First-principles data

| formula | space group | case | method | remark | result |
|---|---|---|---|---|---|
| UHBr2 | P63/mmc, #194 | - | r2SCAN+rVV10 | - | U-site μ_spin magnitude (incl. SOC) 2.18 μB |
| GaPd2La2 | C2/m, #12 | - | r2SCAN | - | electronic density of states at the Fermi level N(E_F) 0.78 per eV per atom |
| PtAgO2 | P2/m, #10 | - | r2SCAN | - | modulus of rigidity (G) 36.7 GPa; Young's modulus 101 GPa; Poisson's coefficient ν 0.38; density ρ 10.2 g/cm³; bulk modulus B 139 GPa; Ranganathan–Ostoja-Starzewski anisotropy index 2.6 |
| SnAgCa2 | P4/mmm, #123 | 119Sn Mössbauer spectrum | r2SCAN | - | Sn Mössbauer isomer shift with respect to CaSnO3 or SnO2 2.08 mm/s; Sn Mössbauer ΔE_Q -1.33 mm/s; V_zz at the Sn nucleus 16.0 ×10²¹ V/m²; tin electric field gradient (EFG) asymmetry parameter 0.00 |
| RuAg3Br6Cl2 | C2/m, #12 | - | r2SCAN+rVV10 | - | per-atom electron population of the occupied Ag(4d) states 9.8; occupied Ag 4d band center relative to the Fermi level -2.85 eV; per-atom electron population of the occupied Ru(4d) states 6.6; occupied Ru 4d band center relative to the Fermi level -3.11 eV; per-atom electron population of the occupied Br(4p) states 5.3; occupied Br 4p band center relative to the Fermi level -2.74 eV |
| HfPtAl2 | Cmcm | - | r2SCAN | metallic, and in good metals electrons carry most of the heat | bulk/shear modulus ratio 2.15; v_l 4.88 km s⁻¹; speed of sound (transverse waves) 2.62 km s⁻¹; mean sound speed 2.92 km s⁻¹; Θ_D 339 K; κ_L,min 0.86 W/(m K) |
| ULi2Cs3Cl9 | P-3m1, #164 | - | r2SCAN+U | - | V_zz at the Li nucleus 0.135 ×10²¹ V/m²; lithium electric field gradient (EFG) asymmetry parameter 0.00; Li quadrupolar coupling constant C_Q (absolute value) 0.131 MHz; highest-frequency Li NQR line 0.065 MHz |
| Ru19Pr5P12 | P-62m, #189 | - | r2SCAN | - | average Bader volume per Pr atom 17.7 Å³; average Bader volume per Ru atom 15.5 Å³; average Bader volume per P atom 13.9 Å³ |
| Ir2MoTi3 | P4/mmm, #123 | 193Ir Mössbauer spectrum | r2SCAN | - | Ir isomer shift δ (vs. Ir metal) 1.22 mm/s |
| GaRh6Nb5 | Immm, #71 | - | r2SCAN | - | mean Bader effective charge Q_B of Nb 1.11 e; mean Bader effective charge Q_B of Rh -1.00 e; mean Bader effective charge Q_B of Ga 0.40 e |
| La2NpN4 | Pbam | - | r2SCAN | - | energy above the convex hull 0.0 meV per atom; energy of cohesion 6.07 eV per atom; density ρ 8.45 g/cm³; formation energy with SOC -1.623 eV per atom |
| PtSr3KO6 | R-3c, #167 | - | r2SCAN | - | m(Pt) 0.30 μB; m(O) 0.10 μB |